DFT results

Rb4HgP2 (R-3m), on the lattice of K4HgP2 / r2SCAN / mean electron mass 0.32 electron masses
Tl2TeCl6 (Fm-3m), -2% uniaxial strain along [001] / GLLB-SC / mean electron mass 0.50 electron masses
ordered Hf0.25Zr0.25Ti0.5O2 (C222, No. 21), -0.8% uniaxial deformation along [001] / PBE (remark: doubtful) / mean electron mass 0.75 electron masses
B3N2P (Imm2, No. 44) / GFN1-xTB (tight binding) / mean electron mass 0.65 electron masses
chalcopyrite cadmium silicon arsenide / MS2 / mean electron mass 0.08 electron masses
cadmium mercury beryllium telluride (CdHgBeTe3) (P3m1, No. 156), +1.5% strain along [1-100], no Poisson relaxation / PBE / mean electron mass 0.05 electron masses
Mg2GeSiN4 (Pc) / PBEsol+D3(BJ) / mean electron mass 0.31 electron masses
ZrSi5N8 (I-4, No. 82) / GFN1-xTB (tight binding) / mean electron mass 4.13 electron masses
Cu2PbO2 (C2/c), +6.75% shear strain between [100] and [010] / LDA / mean electron mass 0.38 electron masses
strontium bismuth tantalum oxide (Sr2BiTaO6) (Pmm2, No. 25) / revPBE (remark: doubtful) / mean electron mass 2.06 electron masses
Hg2Zn6S7Se (P3m1) / mBJ / mean electron mass 0.26 electron masses
NiO (R-3m) / PBEsol (remark: doubtful: the k-points may have missed a band edge, or a crossing of bands) / mean electron mass 0.91 electron masses
barium bismuth niobium oxide (Ba2BiNbO6) (Amm2, No. 38) / PBEsol (remark: doubtful) / mean electron mass 4.00 electron masses
scandium copper fluoride (ScCuF4) (R-3m, No. 166) / PBE / mean electron mass 0.62 electron masses
Ba2TiZrO6 (P4/mmm), -2% uniaxial strain along [100] / PBEsol+U / mean electron mass 0.61 electron masses
Ba2ScTaO6 (Amm2), +1% uniaxial strain along [010] / PBE / mean electron mass 0.81 electron masses
GaAlP2 (P3m1) / revPBE / mean electron mass 0.15 electron masses
hafnium tin oxide (HfSn3O8) (Pmmm, No. 47), shear strain of +0.75% between the [100] and [001] directions / PBE (remark: doubtful: the differences between the cells may be largely numerical noise or rounding) / mean electron mass 0.24 electron masses
ordered PbGeSe1.5Te0.5 (Pm, No. 6) / GLLB-SC / mean electron mass 0.31 electron masses
sodium lanthanum hafnium oxide (NaLaHf2O6) (P4/mmm, No. 123), using the NaLaTi2O6 cell parameters / PBEsol+U / mean electron mass 0.50 electron masses
lithium tetrabromogallate (LiGaBr4) (Cmmm, No. 65), using the LiAlBr4 cell parameters / LDA (VWN) / mean electron mass 0.26 electron masses
MgZnPI (P3m1), at 4 GPa / PBEsol / mean electron mass 0.19 electron masses
AsAl2BN4 (Cm), at 2 GPa / SCAN / mean electron mass 1.12 electron masses
kalsilite (AlKSiO4) (P63, No. 173), biaxially strained by -2% in the (11-20) plane / PBEsol / mean electron mass 0.49 electron masses